Calculated properties

CaYTiPt2 (I-4m2) was studied in DFT (r2SCAN), where its electron-phonon resistivity at 300 K equals 57.4 μΩ·cm.
CdPtNiZn (I-4m2) was studied in DFT (PBEsol), where its lowest optical-branch frequency at the BZ center (negative for an imaginary mode) equals 136.7 cm-1, its phonon resistivity ρph perpendicular to c at T = 300 K equals 6.578 μΩ·cm, its c-axis resistivity due to electron-phonon scattering at 300 K equals 3.301 μΩ·cm, its λep equals 0.167 and its mean free path le of conduction electrons at 300 K equals 21.77 nm.
SrFeRhP2 (I-4m2) was studied in hybrid DFT (HSE06), where its elastic stiffness constant C33 equals 113.0 GPa, its elastic stiffness constant C44 equals 37.89 GPa, its Hill-averaged Poisson ratio equals 0.253, its vL (polycrystal) equals 5.493 km s⁻¹, its transverse sound velocity vt of the polycrystalline aggregate equals 3.161 km s⁻¹ and its Debye temperature from elastic constants equals 404.4 K.
Pb4CdSnTe6 (P-3m1) was studied in hybrid DFT (HSE06), where its cell parameter a equals 4.537 Å, its lattice parameter c equals 22.21 Å, its crystallographic density Dx equals 7.656 g/cm3 and its mean distance to the closest neighbouring atom equals 3.185 Å.